Simulation summary

With transition-state theory with Eckart tunneling on r2SCAN-D4//ωB97X-D3(BJ), we obtain for the gas-phase abstraction Pt(CH3)2(cod) + H → Pt(CH2)(CH3)(cod) + H2 (cod: 1,5-cyclooctadiene) (remark: not checked against measurements) a decadic logarithm of the reaction rate constant in cm³ per molecule per second at 100 °C in the high-pressure limit of -10.3, a decadic logarithm of the reaction rate constant in cm³ per molecule per second at 200 °C in the high-pressure limit of -10.3, a decadic logarithm of the reaction rate constant in cm³ per molecule per second at 300 °C in the high-pressure limit of -10.3 and a decadic logarithm of the reaction rate constant in cm³ per molecule per second at 400 °C in the high-pressure limit of -10.3.

Calculations on the gas-phase ligand-exchange reaction Rh(CH2CHCH2)(CO)2 + Si2H6 → RhH(CO)2 + CH2CHCH2SiH2SiH3 with transition-state theory with Eckart tunneling on r2SCAN-D4//ωB97X-D3(BJ) (remark: not checked against measurements; a lower saddle may exist) yield a decadic logarithm of the reaction rate constant in cm³ per molecule per second at 100 °C in the high-pressure limit of -25.3, a decadic logarithm of the reaction rate constant in cm³ per molecule per second at 200 °C in the high-pressure limit of -21.4, a decadic logarithm of the reaction rate constant in cm³ per molecule per second at 300 °C in the high-pressure limit of -19.4 and a decadic logarithm of the reaction rate constant in cm³ per molecule per second at 400 °C in the high-pressure limit of -18.5.

With transition-state theory with Eckart tunneling on ωB97M-V//ωB97X-D3(BJ), we obtain for the gas-phase ligand exchange SiHCl3 + Al(N(CH3)2)3 → SiCl3N(CH3)2 + AlH(N(CH3)2)2 (remark: not checked against measurements; part of the path wasn't followed, so the barrier may be higher; a far lower saddle may exist) a decadic logarithm of the reaction rate constant in cm³ per molecule per second at 100 °C in the high-pressure limit of -17.3, a decadic logarithm of the reaction rate constant in cm³ per molecule per second at 200 °C in the high-pressure limit of -16.9, a decadic logarithm of the reaction rate constant in cm³ per molecule per second at 300 °C in the high-pressure limit of -16.7 and a decadic logarithm of the reaction rate constant in cm³ per molecule per second at 400 °C in the high-pressure limit of -16.5.

With transition-state theory with Eckart tunneling on r2SCAN-D4//ωB97X-D3(BJ), we obtain for the gas-phase oxidative addition Ru(acac)2(CO) + NH3 → RuH(acac)2(NH2)(CO) (acac: acetylacetonate) (remark: the same calculation in ωB97M-V missed its lab check on rates; may be far slower at low pressure; the pair may be trapped as a complex) a decadic logarithm of the reaction rate constant in cm³ per molecule per second at 100 °C in the high-pressure limit of -37.9, a decadic logarithm of the reaction rate constant in cm³ per molecule per second at 200 °C in the high-pressure limit of -32.7, a decadic logarithm of the reaction rate constant in cm³ per molecule per second at 300 °C in the high-pressure limit of -29.3 and a decadic logarithm of the reaction rate constant in cm³ per molecule per second at 400 °C in the high-pressure limit of -26.8.

With transition-state theory with Eckart tunneling on r2SCAN-D4//ωB97X-D3(BJ), we obtain for the silylation channel of the gas-phase Al(CH3)2Cl + Si2H6 reaction leading to Al(SiH3)(CH3)Cl + SiH3CH3 (remark: not checked against measurements) a decadic logarithm of the reaction rate constant in cm³ per molecule per second at 100 °C in the high-pressure limit of -33.0, a decadic logarithm of the reaction rate constant in cm³ per molecule per second at 200 °C in the high-pressure limit of -29.3, a decadic logarithm of the reaction rate constant in cm³ per molecule per second at 300 °C in the high-pressure limit of -26.8 and a decadic logarithm of the reaction rate constant in cm³ per molecule per second at 400 °C in the high-pressure limit of -25.0.

Calculations on the silylation channel of the gas-phase MoO2Br2 + SiHCl3 reaction leading to MoO2(SiCl3)Br + HBr with transition-state theory with Eckart tunneling on PBE0-D3(BJ)//ωB97X-D3(BJ) (remark: not checked against measurements) yield a decadic logarithm of the reaction rate constant in cm³ per molecule per second at 100 °C in the high-pressure limit of -36.3, a decadic logarithm of the reaction rate constant in cm³ per molecule per second at 200 °C in the high-pressure limit of -31.7, a decadic logarithm of the reaction rate constant in cm³ per molecule per second at 300 °C in the high-pressure limit of -28.6 and a decadic logarithm of the reaction rate constant in cm³ per molecule per second at 400 °C in the high-pressure limit of -26.5.

With transition-state theory with Eckart tunneling on ωB97M-V//ωB97X-D3(BJ), we obtain for the gas-phase abstraction Ga(CH3)3 + H → Ga(CH2)(CH3)2 + H2 a decadic logarithm of the reaction rate constant in cm³ per molecule per second at 100 °C in the high-pressure limit of -14.6, a decadic logarithm of the reaction rate constant in cm³ per molecule per second at 200 °C in the high-pressure limit of -13.8, a decadic logarithm of the reaction rate constant in cm³ per molecule per second at 300 °C in the high-pressure limit of -13.2 and a decadic logarithm of the reaction rate constant in cm³ per molecule per second at 400 °C in the high-pressure limit of -12.7.

With transition-state theory with Eckart tunneling on PW6B95-D3(BJ)//ωB97X-D3(BJ) (ωB97X-V for some structures), we obtain for the gas-phase ligand exchange WOCl4 + AlH3 → WH(O)Cl3 + AlH2Cl (remark: not checked against measurements; in ωB97M-V at 300 °C it's limited by collisions, so only an upper bound; overstated, as the saddle lies below the reactants) a decadic logarithm of the reaction rate constant in cm³ per molecule per second at 100 °C in the high-pressure limit of -9.4, a decadic logarithm of the reaction rate constant in cm³ per molecule per second at 200 °C in the high-pressure limit of -9.3, a decadic logarithm of the reaction rate constant in cm³ per molecule per second at 300 °C in the high-pressure limit of -9.3 and a decadic logarithm of the reaction rate constant in cm³ per molecule per second at 400 °C in the high-pressure limit of -9.3.

With transition-state theory with Eckart tunneling on ωB97M-V//ωB97X-D3(BJ), we obtain for the gas-phase reaction Ru(dmbd)(CO)2 + Si(NH2)(OSiH3)3 → RuH(NHSi(OSiH3)3)(dmbd)(CO)2 (second reactant: a molecular model of an amino group on oxide; surface modeled: silicon oxynitride; dmbd: 2,3-dimethylbutadiene) (remark: not checked against measurements) a decadic logarithm of the reaction rate constant in cm³ per molecule per second at 100 °C in the high-pressure limit of -25.2, a decadic logarithm of the reaction rate constant in cm³ per molecule per second at 200 °C in the high-pressure limit of -23.7, a decadic logarithm of the reaction rate constant in cm³ per molecule per second at 300 °C in the high-pressure limit of -22.7 and a decadic logarithm of the reaction rate constant in cm³ per molecule per second at 400 °C in the high-pressure limit of -22.0.

Calculations on the gas-phase reaction Si(CH3)3(OCH3) + SiF(OH)(OSiH3)2 → Si(CH3)3(OSiF(OSiH3)2) + CH3OH (second reactant: a molecular model of a silanol beside a fluoride; surface modeled: silica) with transition-state theory with Eckart tunneling on PW6B95-D3(BJ)//ωB97X-D3(BJ) (remark: not checked against measurements) yield a decadic logarithm of the reaction rate constant in cm³ per molecule per second at 100 °C in the high-pressure limit of -30.1, a decadic logarithm of the reaction rate constant in cm³ per molecule per second at 200 °C in the high-pressure limit of -27.5, a decadic logarithm of the reaction rate constant in cm³ per molecule per second at 300 °C in the high-pressure limit of -25.7 and a decadic logarithm of the reaction rate constant in cm³ per molecule per second at 400 °C in the high-pressure limit of -24.5.

With transition-state theory with Eckart tunneling on PBE0-D3(BJ)//ωB97X-D3(BJ), we obtain for the vapor-phase oxidative addition (OA) step MoCl4 + N2H4 → Mo(NH2)2Cl4 (remark: the same calculation in ωB97M-V missed its lab check on rates; needs a change of spin, so may be far slower; may be far slower at low pressure) a decadic logarithm of the infinite-pressure rate coefficient in cm³ s⁻¹ molecule⁻¹ for the triplet route at 100 °C of -21.3, a decadic logarithm of the infinite-pressure rate coefficient in cm³ s⁻¹ molecule⁻¹ for the triplet route at 200 °C of -19.8, a decadic logarithm of the infinite-pressure rate coefficient in cm³ s⁻¹ molecule⁻¹ for the triplet route at 300 °C of -18.8 and a decadic logarithm of the infinite-pressure rate coefficient in cm³ s⁻¹ molecule⁻¹ for the triplet route at 400 °C of -18.1.

Calculations on the gas-phase metathesis of MoF6 with SiH3N(CH3)2 to form Mo(N(CH3)2)F5 and SiH3F with transition-state theory with Eckart tunneling on r2SCAN-D4//ωB97X-D3(BJ) (remark: not checked against measurements; overstated, as the saddle lies below the reactants) yield a decadic logarithm of the reaction rate constant in cm³ per molecule per second at 100 °C in the high-pressure limit of -16.4, a decadic logarithm of the reaction rate constant in cm³ per molecule per second at 200 °C in the high-pressure limit of -16.3, a decadic logarithm of the reaction rate constant in cm³ per molecule per second at 300 °C in the high-pressure limit of -16.2 and a decadic logarithm of the reaction rate constant in cm³ per molecule per second at 400 °C in the high-pressure limit of -16.2.

With transition-state theory with Eckart tunneling on PBE0-D3(BJ)//ωB97X-D3(BJ), we obtain for the gas-phase ligand exchange RuF5 + SiH2Cl2 → RuHF4 + SiHCl2F (remark: not checked against measurements; overstated, as the saddle lies below the reactants) a decadic logarithm of the reaction rate constant in cm³ per molecule per second at 100 °C in the high-pressure limit of -9.6, a decadic logarithm of the reaction rate constant in cm³ per molecule per second at 200 °C in the high-pressure limit of -10.0, a decadic logarithm of the reaction rate constant in cm³ per molecule per second at 300 °C in the high-pressure limit of -10.7 and a decadic logarithm of the reaction rate constant in cm³ per molecule per second at 400 °C in the high-pressure limit of -11.3.

With transition-state theory with Eckart tunneling on CCSD(T)//ωB97X-D3(BJ), we obtain for the gas-phase silylation AlH(CH3)2 + SiHCl3 → AlH(SiCl3)(CH3) + CH4 (remark: not checked against measurements) a decadic logarithm of the reaction rate constant in cm³ per molecule per second at 100 °C in the high-pressure limit of -32.4, a decadic logarithm of the reaction rate constant in cm³ per molecule per second at 200 °C in the high-pressure limit of -28.7, a decadic logarithm of the reaction rate constant in cm³ per molecule per second at 300 °C in the high-pressure limit of -26.2 and a decadic logarithm of the reaction rate constant in cm³ per molecule per second at 400 °C in the high-pressure limit of -24.4.

With transition-state theory with Eckart tunneling on r2SCAN-D4//ωB97X-D3(BJ) (ωB97X-V for some structures), we obtain for the gas-phase protolysis Ru(C2H5)Cp(CO)2 + HCl → Ru(C2H5)Cl(CO)2 + CpH (remark: the same calculation in ωB97M-V missed its lab check on rates; part of the path wasn't followed, so the barrier may be higher; a lower saddle may exist) a decadic logarithm of the reaction rate constant in cm³ per molecule per second at 100 °C in the high-pressure limit of -27.9, a decadic logarithm of the reaction rate constant in cm³ per molecule per second at 200 °C in the high-pressure limit of -24.7, a decadic logarithm of the reaction rate constant in cm³ per molecule per second at 300 °C in the high-pressure limit of -22.6 and a decadic logarithm of the reaction rate constant in cm³ per molecule per second at 400 °C in the high-pressure limit of -21.1.

With transition-state theory with Eckart tunneling on CCSD(T)//ωB97X-D3(BJ), we obtain for the gas-phase abstraction pathway from GeCl2 + H to GeCl + HCl (remark: this method's rates of abstraction were about tenfold off measurements; overstated, as the saddle lies below the reactants; the pair may be trapped as a complex; its basis overbinds saddles with such heavy atoms, so the barrier is probably too low) a decadic logarithm of the reaction rate constant in cm³ per molecule per second at 100 °C in the high-pressure limit of -9.9, a decadic logarithm of the reaction rate constant in cm³ per molecule per second at 200 °C in the high-pressure limit of -10.0, a decadic logarithm of the reaction rate constant in cm³ per molecule per second at 300 °C in the high-pressure limit of -10.0 and a decadic logarithm of the reaction rate constant in cm³ per molecule per second at 400 °C in the high-pressure limit of -10.1.

With transition-state theory with Eckart tunneling on PBE0-D3(BJ)//ωB97X-D3(BJ), we obtain for the formation of Ru(SiH2Cl)(dmbd)Cl(CO)2 by gas-phase oxidative addition of SiH2Cl2 to Ru(dmbd)(CO)2 (dmbd: 2,3-dimethylbutadiene) (remark: the same calculation in ωB97M-V missed its lab check on rates; part of the path wasn't followed, so the barrier may be higher; overstated, as the saddle lies below the reactants; may be far slower at low pressure) a decadic logarithm of the reaction rate constant in cm³ per molecule per second at 100 °C in the high-pressure limit of -15.6, a decadic logarithm of the reaction rate constant in cm³ per molecule per second at 200 °C in the high-pressure limit of -15.8, a decadic logarithm of the reaction rate constant in cm³ per molecule per second at 300 °C in the high-pressure limit of -15.8 and a decadic logarithm of the reaction rate constant in cm³ per molecule per second at 400 °C in the high-pressure limit of -15.8.

Calculations on the gas-phase ligand-exchange reaction HfF4 + SiH2Cl2 → HfHF3 + SiHCl2F with transition-state theory with Eckart tunneling on CCSD(T)//ωB97X-D3(BJ) (remark: not checked against measurements; its basis overbinds saddles with such heavy atoms, so the barrier is probably too low) yield a decadic logarithm of the reaction rate constant in cm³ per molecule per second at 100 °C in the high-pressure limit of -24.3, a decadic logarithm of the reaction rate constant in cm³ per molecule per second at 200 °C in the high-pressure limit of -22.3, a decadic logarithm of the reaction rate constant in cm³ per molecule per second at 300 °C in the high-pressure limit of -21.0 and a decadic logarithm of the reaction rate constant in cm³ per molecule per second at 400 °C in the high-pressure limit of -20.0.

With transition-state theory with Eckart tunneling on PBE0-D3(BJ)//ωB97X-D3(BJ), we obtain for the addition VOCl3(g) + NH3(g) → V(NH2)(OH)Cl3(g) (remark: not checked against measurements; may be far slower at low pressure) a decadic logarithm of the reaction rate constant in cm³ per molecule per second at 100 °C in the high-pressure limit of -35.8, a decadic logarithm of the reaction rate constant in cm³ per molecule per second at 200 °C in the high-pressure limit of -31.2, a decadic logarithm of the reaction rate constant in cm³ per molecule per second at 300 °C in the high-pressure limit of -28.1 and a decadic logarithm of the reaction rate constant in cm³ per molecule per second at 400 °C in the high-pressure limit of -25.9.

With transition-state theory with Eckart tunneling on r2SCAN-D4//ωB97X-D3(BJ), we obtain for the gas-phase reaction SiCl3(CH2CH2CH3) + Si(NH2)(OSiH3)3 → SiCl2(NH2)(CH2CH2CH3) + SiCl(OSiH3)3 (second reactant: a molecular model of an amino group on oxide; surface modeled: silicon oxynitride) (remark: not checked against measurements; another path may be far faster) a decadic logarithm of the reaction rate constant in cm³ per molecule per second at 100 °C in the high-pressure limit of -26.1, a decadic logarithm of the reaction rate constant in cm³ per molecule per second at 200 °C in the high-pressure limit of -24.6, a decadic logarithm of the reaction rate constant in cm³ per molecule per second at 300 °C in the high-pressure limit of -23.5 and a decadic logarithm of the reaction rate constant in cm³ per molecule per second at 400 °C in the high-pressure limit of -22.7.

With transition-state theory with Eckart tunneling on ωB97M-V//ωB97X-D3(BJ), we obtain for the SiH3N(CH3)2 + Zn(C2H5)2 → SiH2(CH2CH3)(N(CH3)2) + ZnH(C2H5) ligand-transfer reaction in the gas phase (remark: not checked against measurements) a decadic logarithm of the reaction rate constant in cm³ per molecule per second at 100 °C in the high-pressure limit of -28.8, a decadic logarithm of the reaction rate constant in cm³ per molecule per second at 200 °C in the high-pressure limit of -26.2, a decadic logarithm of the reaction rate constant in cm³ per molecule per second at 300 °C in the high-pressure limit of -24.4 and a decadic logarithm of the reaction rate constant in cm³ per molecule per second at 400 °C in the high-pressure limit of -23.2.

Calculations on the gas-phase reaction Ru(C2H5)Cp(CO) + Si(OOH)(OSiH3)3 → RuH(OOSi(OSiH3)3)(C2H5)Cp(CO) (second reactant: a molecular model of a hydroperoxide; surface modeled: silica) with transition-state theory with Eckart tunneling on PW6B95-D3(BJ)//ωB97X-D3(BJ) (remark: not checked against measurements) yield a decadic logarithm of the reaction rate constant in cm³ per molecule per second at 100 °C in the high-pressure limit of -24.7, a decadic logarithm of the reaction rate constant in cm³ per molecule per second at 200 °C in the high-pressure limit of -23.1, a decadic logarithm of the reaction rate constant in cm³ per molecule per second at 300 °C in the high-pressure limit of -22.1 and a decadic logarithm of the reaction rate constant in cm³ per molecule per second at 400 °C in the high-pressure limit of -21.3.

With transition-state theory with Eckart tunneling on PW6B95-D3(BJ)//ωB97X-D3(BJ), we obtain for the gas-phase protolysis SiH2I2 + HCOOH → SiHI2OCHO + H2 (remark: the same calculation in ωB97M-V missed its lab check on rates) a decadic logarithm of the reaction rate constant in cm³ per molecule per second at 100 °C in the high-pressure limit of -27.0, a decadic logarithm of the reaction rate constant in cm³ per molecule per second at 200 °C in the high-pressure limit of -24.6, a decadic logarithm of the reaction rate constant in cm³ per molecule per second at 300 °C in the high-pressure limit of -22.9 and a decadic logarithm of the reaction rate constant in cm³ per molecule per second at 400 °C in the high-pressure limit of -21.7.

With transition-state theory with Eckart tunneling on r2SCAN-D4//ωB97X-D3(BJ), we obtain for the gas-phase reaction Hf(CH3O)3Cp + cyclo[OSiH2OSiH2OSiH2] → Hf(OSiH2OSiH2OSiH2(cyclo[CHCHCHCHCH]))(CH3O)3 (second reactant: a molecular model of a siloxane ring of three Si; surface modeled: silica) (remark: not checked against measurements) a decadic logarithm of the reaction rate constant in cm³ per molecule per second at 100 °C in the high-pressure limit of -33.5, a decadic logarithm of the reaction rate constant in cm³ per molecule per second at 200 °C in the high-pressure limit of -29.8, a decadic logarithm of the reaction rate constant in cm³ per molecule per second at 300 °C in the high-pressure limit of -27.4 and a decadic logarithm of the reaction rate constant in cm³ per molecule per second at 400 °C in the high-pressure limit of -25.6.

Calculations on the gas-phase ligand exchange Mo(CH2CHCH2)Cp(CO)2 + AlH3 → MoH(CH2CHCH2)(CO)2 + AlH2Cp with transition-state theory with Eckart tunneling on PBE0-D3(BJ)//ωB97X-D3(BJ) (remark: not checked against measurements; in ωB97M-V at 300 °C it's limited by the products' separation, so only an upper bound) yield a decadic logarithm of the reaction rate constant in cm³ per molecule per second at 100 °C in the high-pressure limit of -33.7, a decadic logarithm of the reaction rate constant in cm³ per molecule per second at 200 °C in the high-pressure limit of -27.8, a decadic logarithm of the reaction rate constant in cm³ per molecule per second at 300 °C in the high-pressure limit of -24.0 and a decadic logarithm of the reaction rate constant in cm³ per molecule per second at 400 °C in the high-pressure limit of -21.3.

With transition-state theory with Eckart tunneling on r2SCAN-D4//ωB97X-D3(BJ), we obtain for the protolytic elimination of HF from ZrF4 + HI to form ZrF3I in the gas phase (remark: the same calculation in ωB97M-V missed its lab check on rates) a decadic logarithm of the reaction rate constant in cm³ per molecule per second at 100 °C in the high-pressure limit of -15.7, a decadic logarithm of the reaction rate constant in cm³ per molecule per second at 200 °C in the high-pressure limit of -15.0, a decadic logarithm of the reaction rate constant in cm³ per molecule per second at 300 °C in the high-pressure limit of -14.5 and a decadic logarithm of the reaction rate constant in cm³ per molecule per second at 400 °C in the high-pressure limit of -14.2.

Calculations on the silylation channel of the gas-phase ScCl3 + Si2H6 reaction leading to Sc(SiH3)Cl2 + SiH3Cl with transition-state theory with Eckart tunneling on ωB97M-V//ωB97X-D3(BJ) (remark: not checked against measurements) yield a decadic logarithm of the reaction rate constant in cm³ per molecule per second at 100 °C in the high-pressure limit of -28.0, a decadic logarithm of the reaction rate constant in cm³ per molecule per second at 200 °C in the high-pressure limit of -25.1, a decadic logarithm of the reaction rate constant in cm³ per molecule per second at 300 °C in the high-pressure limit of -23.2 and a decadic logarithm of the reaction rate constant in cm³ per molecule per second at 400 °C in the high-pressure limit of -21.8.

Calculations on the gas-phase reaction Ru(C2H5)Cp(CO)2 + Si(NH2)4 → Ru(NH2)Cp(CO)2 + Si(NH2)3(CH2CH3) (second reactant: a molecular model of an amino group; surface modeled: silicon nitride) with transition-state theory with Eckart tunneling on ωB97M-V//ωB97X-D3(BJ) (remark: not checked against measurements; another of the model's groups binds in the highest saddle, which may lie too low; part of the path wasn't followed, so the barrier may be higher) yield a decadic logarithm of the reaction rate constant in cm³ per molecule per second at 100 °C in the high-pressure limit of -48.1, a decadic logarithm of the reaction rate constant in cm³ per molecule per second at 200 °C in the high-pressure limit of -41.6, a decadic logarithm of the reaction rate constant in cm³ per molecule per second at 300 °C in the high-pressure limit of -37.3 and a decadic logarithm of the reaction rate constant in cm³ per molecule per second at 400 °C in the high-pressure limit of -34.3.

With transition-state theory with Eckart tunneling on ωB97M-V//ωB97X-D3(BJ) (ωB97X-V for some structures), we obtain for the gas-phase reaction MoO2Br2 + Si(CH3)(OSiH3)3 → MoO2(CH3)Br + SiBr(OSiH3)3 (second reactant: a molecular model of a methyl; surface modeled: a low-k organosilicate) (remark: not checked against measurements; another of the model's groups binds in the highest saddle, which may lie too low) a decadic logarithm of the reaction rate constant in cm³ per molecule per second at 100 °C in the high-pressure limit of -41.1, a decadic logarithm of the reaction rate constant in cm³ per molecule per second at 200 °C in the high-pressure limit of -36.0, a decadic logarithm of the reaction rate constant in cm³ per molecule per second at 300 °C in the high-pressure limit of -32.6 and a decadic logarithm of the reaction rate constant in cm³ per molecule per second at 400 °C in the high-pressure limit of -30.2.

Calculations on the gas-phase ligand-exchange reaction Nb(CH3)3Cl2 + Si2H6 → NbH(CH3)2Cl2 + CH3SiH2SiH3 with transition-state theory with Eckart tunneling on r2SCAN-D4//ωB97X-D3(BJ) (remark: not checked against measurements) yield a decadic logarithm of the reaction rate constant in cm³ per molecule per second at 100 °C in the high-pressure limit of -31.5, a decadic logarithm of the reaction rate constant in cm³ per molecule per second at 200 °C in the high-pressure limit of -28.1, a decadic logarithm of the reaction rate constant in cm³ per molecule per second at 300 °C in the high-pressure limit of -25.9 and a decadic logarithm of the reaction rate constant in cm³ per molecule per second at 400 °C in the high-pressure limit of -24.3.

Calculations on the gas-phase reaction Al(CH3CH(CH3)O)(CH3)2 + Si(OCH3)(OSiH3)3 → Al(OSi(OSiH3)3)(CH3)2 + CH3CH(CH3)OCH3 (second reactant: a molecular model of a methoxy group; surface modeled: silica) with transition-state theory with Eckart tunneling on PBE0-D3(BJ)//ωB97X-D3(BJ) (remark: not checked against measurements) yield a decadic logarithm of the reaction rate constant in cm³ per molecule per second at 100 °C in the high-pressure limit of -35.6, a decadic logarithm of the reaction rate constant in cm³ per molecule per second at 200 °C in the high-pressure limit of -31.9, a decadic logarithm of the reaction rate constant in cm³ per molecule per second at 300 °C in the high-pressure limit of -29.4 and a decadic logarithm of the reaction rate constant in cm³ per molecule per second at 400 °C in the high-pressure limit of -27.6.

With transition-state theory with Eckart tunneling on PW6B95-D3(BJ)//ωB97X-D3(BJ), we obtain for the gas-phase reaction Si(OCH3)3(CH2CH2CH3) + SiF(OH)(OSiH3)2 → Si(OCH3)2(CH2CH2CH3)(OSiF(OSiH3)2) + CH3OH (second reactant: a molecular model of a silanol beside a fluoride; surface modeled: silica) (remark: not checked against measurements) a decadic logarithm of the reaction rate constant in cm³ per molecule per second at 100 °C in the high-pressure limit of -26.1, a decadic logarithm of the reaction rate constant in cm³ per molecule per second at 200 °C in the high-pressure limit of -24.5, a decadic logarithm of the reaction rate constant in cm³ per molecule per second at 300 °C in the high-pressure limit of -23.4 and a decadic logarithm of the reaction rate constant in cm³ per molecule per second at 400 °C in the high-pressure limit of -22.6.